crystal	symmetry	case	theory	remark	result
GaPbBi₂ intermetallic	Fm3̄m	-	HSE12s+SOC	without LO-TO splitting	maximum zone-center phonon frequency (no LO-TO splitting) 63 cm⁻¹
K2ScTlCl6	R3	R3 order with 30% unlike pairs	PET-OMat-S (machine-learned potential)	-	volume per atom 32.6 Å³/atom
strontium hafnium platinum oxide Sr₂HfPtO₆	C2/m	-	SOGGA	-	computed lowest direct band-gap energy E_dir 1.790 eV
mercury tin sulfide HgSnS	P2₁/m	-	GGA-PBEsol	-	volume per atom 26.1 Å³/atom
CrW₂Te₄Se₂	P3m1	-	PBEsol+DMFT	-	maximum long-time d-shell magnetic moment in the paramagnetic phase 2.517 μB; highest instantaneous on-site magnetic moment of the d electrons 2.979 μB
Mn₂FePb intermetallic	P4/mmm	-	rMS-RPBEl	-	average DOS within approximately ±0.2 eV of the Fermi level 0.688 states/eV per atom; average vF 3.269 10⁵ m/s; spin polarization near EF -23.36 %; highest spin moment of any atom 3.523 μB
moganite (SiO2)	C2/c	+1.5% shear strain between [010] and [001]	r²SCAN	-	mean nearest-neighbour distance 1.612 Å; smallest first-neighbour distance of silicon 1.611 Å; largest Si–ligand distance in the first coordination shell 1.622 Å
hafnium zirconium palladium germanide Hf₃ZrPd₄Ge₄	Cm	under uniaxial strain of -1% in the [100] direction	GGA-PBEsol	-	average DOS within approximately ±0.4 eV of the Fermi level 0.274 states/eV per atom; strain energy 0.938 meV/atom; σ_uniaxial (tensile > 0) -1.721 GPa
hafnium mercury carbide Hf₂HgC	Cmcm	-	r²SCAN	-	mass per unit volume 14.03 g/cm³; mean nearest-neighbour distance 2.393 Å; lattice parameter along the a axis 3.267 Å; lattice parameter b 17.96 Å; c 4.595 Å; mean bond length between the Hg site and its 2 nearest neighbours 2.856 Å
lanthanum platinum aluminum oxide LaPtAlO₆	P312	-2% isotropic strain within the (101̄0) plane	r²SCAN	-	volume per atom 12.6 Å³/atom
ordered Hf₀.₅Zr₀.₅O₂	Cmmm	+1.5% shear, axes [100] and [001]	HSE	doubtful	electron effective mass m* 0.84 m_0
SnBa₂O₂S₂	P2₁/m	-	GGA-PBEsol	-	computed lowest direct band-gap energy E_dir 2.160 eV
hafnium copper silver sulfide Hf₃Cu₂AgS₈	R3̄m	-	GGA-PBEsol	-	enthalpy of formation -1.07 eV/atom
Sn3Ge2Si7	P3m1	-2% biaxial strain in the (11-20) plane	HISS+SOC	-	computed Eg 0.59 eV
Sr₄Mg₅La intermetallic	P4/mmm	-	r²SCAN+rVV10	-	enthalpy of formation -0.06 eV/atom
LiCdAlTe3	Cm	-	GGA-PBEsol	-	lowest optical phonon frequency at Γ (imaginary shown as negative) 36.33 cm⁻¹; average ε∞ 7.082; orientationally averaged refractive index in the long-wavelength limit 2.661